Simulation summary

Sr$_{2}$BiPtO$_{6}$ (space group C2/m) by HSE06 -> theoretical energy band gap 1.72 eV
TlCoCrCl$_{6}$ (space group C2) by HSE06 -> theoretical energy band gap 3.05 eV
Hf$_{2}$MnIr (space group P4/mmm) by r2SCAN -> theoretical energy band gap 0.00 eV
Pr$_{3}$TiSb$_{5}$ (space group P6$_{3}$/mcm) by r2SCAN+rVV10 (remark: 4f levels left out) -> theoretical energy band gap 0.00 eV
orthorhombic perovskite dysprosium cobaltite by HSE06 (remark: 4f levels left out) -> theoretical energy band gap 3.15 eV
TlAg$_{2}$PdF$_{8}$ (space group Cmmm) by r2SCAN -> theoretical energy band gap 0.50 eV
LiPdO2 (space group P-1) by HSE06 -> theoretical energy band gap 1.31 eV
BaB$_{4}$Se$_{7}$ (space group Pmn2$_{1}$) by HSE06 -> theoretical energy band gap 3.06 eV
Ca$_{2}$CrO$_{3}$(PO$_{4}$) (space group Cm) by HSE06 -> theoretical energy band gap 2.34 eV
InTiI4 (space group C2/m) by HSE06 -> theoretical energy band gap 1.10 eV
C$_{8}$H$_{9}$F$_{8}$N$_{4}$NiSb (space group P4/nmm) by HSE06 -> theoretical energy band gap 3.66 eV
MnAuPaO$_{6}$ (space group P4$_{2}$nm) by HSE06 -> theoretical energy band gap 1.13 eV